crystal  case  method  remark  quadrupole coupling C_Q of ¹⁷O [MHz]
amorphous In-Ga oxide (In:Ga = 3:1)  O atom (bonded to 4 In; 3.98 Å from the defect) at an O vacancy with one H 3.6 Å away (charge -1; as H on metal; the missing O was bonded to 3 In and 1 Ga; the metals nearest to the vacant site are Ga at 1.3 Å, In at 1.7 Å, In at 2.6 Å, In at 2.6 Å and In at 3.7 Å)  HSE06 on r2SCAN geometries  such values missed their lab check; a learned potential made the glass; metals trap two of the electrons, and in HSE06 such forms are almost never as stable as charge +1  1.71
amorphous 2:3:1 indium-gallium-zinc oxide  O atom (bonded to 2 In, 1 Ga and 1 Zn; 2.45 Å from the defect) at an O vacancy with one H 2.6 Å away (charge -1; as H on metal; the missing O was bonded to 3 In; the metals nearest to the vacant site are In at 1.5 Å, In at 2.0 Å, In at 2.3 Å, Ga at 3.1 Å and Zn at 3.2 Å)  HSE06 on r2SCAN geometries  such values missed their lab check; a learned potential made the glass; metals trap two of the electrons, and in HSE06 such forms are almost never as stable as charge +1  4.14
amorphous Ga-Zn oxide (Ga:Zn = 1:5)  O atom (bonded to 1 Ga and 3 Zn; 2.62 Å from the defect) at interstitial H (charge -1; as a hydroxyl; nearest metals Zn at 2.3 Å, Zn at 2.4 Å, Zn at 2.5 Å, Ga at 2.5 Å and Zn at 2.7 Å)  HSE06 on r2SCAN geometries  such values missed their lab check; a learned potential made the glass; metals trap two of the electrons, and in HSE06 such forms are almost never as stable as charge +1; includes a lasting rearrangement of the glass  -3.27
indium zinc oxide (amorphous, 5 In per 1 Zn)  O atom (bonded to 4 In at 2.14 to 2.22 Å) (the higher in coupling of 2 such), sample 3, generated by quenching, no defect introduced  LAK on r2SCAN geometries  such values missed their lab check; a learned potential made the glass  1.71